Computed values

Within r2SCAN, Ba3SrPd4Te4 (C2) is found to have an electron band mass of 0.19 mₑ.

Within r2SCAN, Pb<sub>7</sub>S<sub>5</sub>Se<sub>2</sub> (R-3m) (4 GPa) is found to have a mean atomic volume of 25.8 Å³/atom.

Sc<sub>2</sub>YAlN<sub>4</sub> (P4mm) was studied in LDA, where its calculated E<sub>gap</sub> equals 0.00 eV.

Within HSE06, CaLaCu<sub>2</sub>Si<sub>4</sub> (Amm2) is found to have a calculated E<sub>gap</sub> of 0.00 eV.

TiAg3 (I4/mmm) was studied in HSE06, where its mean atomic volume equals 17.5 Å³/atom.

Within optB88-vdW, Ti<sub>2</sub>MoSiGe<sub>5</sub> (C2) (remark: doubtful: it includes the strain energy of another functional's geometry) is found to have a formation energy per atom of -0.28 eV per atom.

Within PET-OMAD-S (machine-learned potential), MgZnGe (P63/mmc) is found to have a mean atomic volume of 18.3 Å³/atom.

Within r2SCAN, Ag<sub>4</sub>ScGaB<sub>2</sub>S<sub>8</sub> (C2) is found to have a calculated E<sub>g</sub> (direct) of 2.275 eV.

FeGa<sub>2</sub>Al<sub>6</sub> (P-62m) (↑↑↓ spin order) was studied in LDA, where its mean atomic volume equals 15.0 Å³/atom.

La<sub>2</sub>Ni<sub>2</sub>Ag (Cmmm) was studied in MACE-MPA-0 (machine-learned potential), where its Hill-averaged shear modulus G<sub>H</sub> equals 19.07 GPa, its Young's modulus (Voigt–Reuss–Hill average) equals 51.17 GPa, its VRH Poisson's ratio equals 0.342, its polycrystalline P-wave velocity equals 3.261 km s⁻¹, its S-wave velocity of the polycrystalline material equals 1.599 km s⁻¹ and its Debye temperature from elastic wave velocities equals 189.7 K.

Ga2SnTe (I-42d) was studied in PET-OMat-S (machine-learned potential), where its formation energy per atom equals -0.16 eV per atom.

Bi<sub>2</sub>InS<sub>4</sub>I (C2/m) ((001) in-plane biaxial strain of -3%) was studied in r2SCAN, where its hole effective mass (harmonic mean over directions) equals 0.652 mₑ, its E<sub>strain</sub> equals 13.52 meV atom⁻¹ and its ⟨σ<sub>∥</sub>⟩ (tension positive) equals -2.641 GPa.